Calculated properties

PBE+D3(BJ) predicts that trigonal ordered W0.5Mo0.5S1.5Te0.5 (#156) has an a-axis lattice constant of 3.228 Å, a c-axis lattice parameter of 12.51 Å, a density ρ of 7.410 g/cm^3 and an average nearest-neighbour interatomic distance of 2.460 Å. PBEsol gives orthorhombic TaNb2CN2 (#71) (+1% uniaxial strain parallel to [010]) an a-axis lattice constant of 3.113 Å, a lattice parameter b of 4.442 Å, a c-axis lattice parameter of 9.337 Å, a density ρ of 10.46 g/cm^3, an average nearest-neighbour interatomic distance of 2.177 Å and a shortest C–X distance (X in the first shell) of 2.165 Å. PBEsol predicts that ZrTiCu2 (Cm) has an a-axis lattice constant of 8.800 Å, a lattice parameter b of 6.343 Å, a c-axis lattice parameter of 7.308 Å, a density ρ of 7.217 g/cm^3, an average nearest-neighbour interatomic distance of 2.619 Å and a lattice parameter β (conventional cell) of 115.7 deg. PBE+D3(BJ) predicts that monoclinic Pt3S2Se4 (#12) has an a-axis lattice constant of 11.55 Å, a lattice parameter b of 3.703 Å, a c-axis lattice parameter of 8.084 Å, a density ρ of 9.292 g/cm^3, an average nearest-neighbour interatomic distance of 2.452 Å and a lattice parameter β (conventional cell) of 93.97 deg. PBEsol gives HfZr2SnS8 (I-4) an a-axis lattice constant of 6.154 Å, a c-axis lattice parameter of 12.85 Å, a density ρ of 5.024 g/cm^3, an average nearest-neighbour interatomic distance of 2.480 Å, a shortest Sn–X distance (X in the first shell) of 2.419 Å and a longest Sn–X distance (X = first-shell neighbor) of 2.419 Å. PBE+U predicts that orthorhombic NaLuMn2O6 (#31) has an a-axis lattice constant of 7.425 Å, a lattice parameter b of 5.392 Å and a c-axis lattice parameter of 5.187 Å. PBE predicts that CoWP (Pnma) (at 6 GPa) has an a-axis lattice constant of 5.753 Å, a lattice parameter b of 3.727 Å, a c-axis lattice parameter of 6.713 Å, a density ρ of 12.63 g/cm^3, an average nearest-neighbour interatomic distance of 2.246 Å and a shortest W–X distance (X in the first shell) of 2.375 Å. r2SCAN predicts that MgZn2Se3 (Imm2) has an a-axis lattice constant of 4.064 Å, a lattice parameter b of 12.21 Å, a c-axis lattice parameter of 5.769 Å, a density ρ of 4.547 g/cm^3, an average nearest-neighbour interatomic distance of 2.471 Å and a shortest Se–X distance (X in the first shell) of 2.455 Å. r2SCAN predicts that tetragonal La3Ta2N3O4 (#119) (-1.5% uniaxial strain parallel to [110]) has an a-axis lattice constant of 4.028 Å, a c-axis lattice parameter of 20.81 Å, a density ρ of 8.703 g/cm^3, an average nearest-neighbour interatomic distance of 2.170 Å, a shortest O–X distance (X in the first shell) of 2.020 Å and a longest O–X distance (X = first-shell neighbor) of 2.329 Å. PBE+U gives tetragonal Ba5Mg4Eu4 (#87) an a-axis lattice constant of 14.45 Å and a c-axis lattice parameter of 5.806 Å. PBE gives tetragonal BaCaOSe (#123) (at p = 3 GPa) an a-axis lattice constant of 3.945 Å, a c-axis lattice parameter of 6.225 Å, a density ρ of 4.670 g/cm^3, an average nearest-neighbour interatomic distance of 2.789 Å, a shortest Ca–X distance (X in the first shell) of 2.789 Å and a longest Ca–X distance (X = first-shell neighbor) of 3.113 Å. PBE predicts that hexagonal PrNi6Ge6 (#191) has an a-axis lattice constant of 5.215 Å and a c-axis lattice parameter of 7.967 Å.